Simulation summary

Q: What does DFT (r2SCAN) give for oxygen vacancy near the a-La₂O₃/a-SiO₂ interface (in the amorphous La₂O₃, 6.1 Å away from interface 1) (remark: one site in one model; a nearby site is lower; a lower state of another sort isn't counted; includes a wider rearrangement of the stack; a lower structure may be missing; the same calculation in HSE06 missed its lab check)?
A: The Fermi level above the amorphous La₂O₃ VBM at which charge states +2 and +1 have equal formation energy is 2.58 eV.